Calculated properties

Within r2SCAN, HfTaN in Cmmm is found to have a density of states within about 0.2 eV of the Fermi level of 0.472 states/eV per atom, a Drude plasma energy (mean over directions) of 4.781 eV and a resistivity times mean free path, ρλ (mean over directions) of 11.59 10⁻¹⁶ Ω m².
Ag₃PSe₄ in P4̄3m was studied in r2SCAN, where its density of states within about 0.2 eV of the Fermi level equals 0.121 states/eV per atom.
Within HSE06, SrMg2Sn2 in I4/mmm is found to have a density of states within about 0.2 eV of the Fermi level of 0.241 states/eV per atom, a shear modulus (Hill average) of 23.53 GPa, a Young's modulus (Hill average) of 59.45 GPa, an elastic constant C11 of 83.02 GPa, an elastic constant C12 of 14.01 GPa and an elastic constant C13 of 24.78 GPa.
LaAuSi in Pmmm was studied in OFR2, where its density of states within about 0.2 eV of the Fermi level equals 0.467 states/eV per atom.
Within PBEsol, VHf₂MoC₄ in Pmmm is found to have a density of states within about 0.2 eV of the Fermi level of 0.429 states/eV per atom, a shear modulus (Hill average) of 194.4 GPa, a Young's modulus (Hill average) of 474.3 GPa, a Poisson's ratio (Hill average) of 0.220, a longitudinal speed of sound in a polycrystal of 7.151 km/s and a transverse speed of sound in a polycrystal of 4.285 km/s.
Within HSE03, PdAl4Si in R-3m (remark: doubtful: the k-mesh, or the interpolation on it, may be too coarse) is found to have a density of states within about 0.2 eV of the Fermi level of 0.261 states/eV per atom.
ScIr₂AuB₂ in Cmmm was studied in r²SCAN+D3(BJ)-ATM, where its density of states within about 0.2 eV of the Fermi level equals 0.368 states/eV per atom.
titanium monosilicide (TiSi) in Cmcm was studied in LDA, where its density of states within about 0.2 eV of the Fermi level equals 0.364 states/eV per atom and its mean Fermi velocity equals 3.443 10⁵ m/s.
Within OFR2, NbNiSn in F4̄3m (at 4.5 GPa) is found to have a density of states within about 0.2 eV of the Fermi level of 1.191 states/eV per atom and a mean Fermi velocity of 2.332 10⁵ m/s.
Within PBEsol, TiSn₂ in Fddd is found to have a density of states within about 0.2 eV of the Fermi level of 0.433 states/eV per atom, a Drude plasma energy (mean over directions) of 4.005 eV and a resistivity times mean free path, ρλ (mean over directions) of 17.71 10⁻¹⁶ Ω m².
Ag₄CaBi₂ in R3̄m was studied in vdW-DF-cx, where its density of states within about 0.2 eV of the Fermi level equals 0.192 states/eV per atom.
Ru₃Co₂Al₅ in P4/mmm was studied in HSE06, where its density of states within about 0.2 eV of the Fermi level equals 0.347 states/eV per atom.
Within LDA, TaCu in P6̄m2 is found to have a density of states within about 0.2 eV of the Fermi level of 0.624 states/eV per atom, a mean Fermi velocity of 4.917 10⁵ m/s, a Drude plasma energy (mean over directions) of 5.718 eV, a Drude plasma energy (in the basal plane) of 5.851 eV, a Drude plasma energy (along c) of 5.444 eV and a resistivity times mean free path, ρλ (mean over directions) of 9.025 10⁻¹⁶ Ω m².
K₃ZnF₆ in P1̄ (+3% biaxial strain in the (001) plane) was studied in LDA (remark: doubtful: a missing or small moment may come from starting with too little spin, or none), where its density of states within about 0.2 eV of the Fermi level equals 0.991 states/eV per atom.
Within HSE06, SnGe in P3̄m1 (-0.8% biaxial strain in the (0001) plane) is found to have a density of states within about 0.2 eV of the Fermi level of 0.141 states/eV per atom.
Within PBEsol, ScZr2MgN in P4/mmm (on the lattice of ScZr2ZnN) is found to have a density of states within about 0.2 eV of the Fermi level of 0.456 states/eV per atom.